Tl3Y(BO3)2 (#164) by r²SCAN+SOC → SOC-induced valence-band spin splitting 0.00 meV, k-linear spin-splitting coefficient of the valence band 0.00 eV Å, SOC-induced conduction-band spin splitting 0.00 meV, k-linear conduction-band spin-splitting coefficient 0.00 eV Å
Ba(SeH)I (#12) by r²SCAN+SOC → SOC-induced valence-band spin splitting 0.00 meV, k-linear spin-splitting coefficient of the valence band 0.00 eV Å, SOC-induced conduction-band spin splitting 0.00 meV, k-linear conduction-band spin-splitting coefficient 0.00 eV Å